Simulation summary

Calculations on a shorted capacitor of polar (Pca21) Hf0.5Zr0.5O2 (001) between W(110) electrodes (8 cation planes thick, ordered alloy, bcc W strained to fit the film, abrupt single-domain model, polarization counted from cubic fluorite, with Y in place of all the outermost cations and 1/2 O removed for each outermost cation at its top interface, polarized toward the top interface) with LDA on r2SCAN+rVV10 geometries (remark: not checked against measurements) yield a shift of the top interface's electron barrier from the stoichiometric interface's of -0.79 eV.

Calculations on a ferroelectric Pca2_1 Hf0.5Zr0.5O2(111) film sandwiched between Ru(0001) electrodes under short-circuit conditions (6 cation planes thick, ordered alloy, hcp Ru strained to fit the film, abrupt single-domain model, polarization counted from cubic fluorite, with 1/4 O removed for each outermost cation at its top interface, polarized away from the top interface) with TASK on r2SCAN+rVV10 geometries (remark: not checked against measurements) yield a shift of the top interface's electron barrier from the stoichiometric interface's of -0.16 eV.

With LDA on r2SCAN+rVV10 geometries, we obtain for a ferroelectric Pca2_1 Hf0.5Zr0.5O2(001) film sandwiched between Mo(110) electrodes under short-circuit conditions (8 cation planes thick, ordered alloy, bcc Mo strained to fit the film, abrupt single-domain model, polarization counted from cubic fluorite, with 1/2 O added and 1/2 H added for each outermost cation at its top interface, polarized toward the top interface) (remark: not checked against measurements) a shift of the top interface's electron barrier from the stoichiometric interface's of 0.10 eV.